First-principles data

Q: What does PBEsol on HSE06 geometries give for substitutional In on the Hf site (In_{Hf}) in o-hafnium oxide in #29 (charge 0, spin 1/2, about C1 symmetry, nucleus: O with 1 In at 2.07 Å and 2 Hf at 2.08 to 2.14 Å, 2.91 Å from the atom with the most spin) (remark: a lower, rearranged state exists; the electron may be partly the host's own)?
A: The isotropic ¹⁷O hyperfine coupling a is -3.33 MHz, the axial ¹⁷O hyperfine coupling b (A∥ = a + 2b) is -6.85 MHz, the quadrupole coupling eQVzz/h of ¹⁷O is -3.24 MHz and the net spin on the atom (in its Voronoi cell) is 0.042 electrons.

Task: estimate the DFT-HSE06 result for a pair made of substitutional Ge on the Al site and substitutional Si on the Al site (Ge_{Al}–Si_{Al}) in alpha-alumina in #167 (charge +1, spin 1/2, about C1 symmetry, nucleus: O with 3 Al at 1.85 to 1.98 Å and 1 Ge at 1.95 Å, 1.95 Å from the atom with the most spin) (remark: this charge is never the stable one).
Answer: isotropic ¹⁷O hyperfine coupling a -150 MHz, axial ¹⁷O hyperfine coupling b (A∥ = a + 2b) -21.2 MHz, quadrupole coupling eQVzz/h of ¹⁷O 2.78 MHz, field-gradient asymmetry η 0.71, net spin on the atom (in its Voronoi cell) 0.127 electrons and net s spin on the atom (in its PAW sphere) 0.017 electrons